## (001)-oriented fluorinated monoclinic HfO2 with 7.6 bridging F per nm², then modified by 5.7 exchanges per nm² of O for 2 F, recoil ejection of HfF from the surface, collective outward-normal kick to HfF, 2 Hf-O and 5 Hf-F surface bonds, Hf 1.61 Å below the highest atom, 1.06 nm² cell, 0 K
DFT-r2SCAN results
mean length of its Hf-O bonds to the surface before the kick: 2.38 Å
mean length of its Hf-F bonds to the surface before the kick: 2.13 Å
initial Hf-F bond length within the group: 1.88 Å
group Bader charge q_Bader before recoil: 2.14 e
atoms-in-molecules (AIM) charge on the kicked Hf before the impulse: 2.79 e
pre-recoil average Bader net charge of the fluorine atoms bonded to it: -0.74 e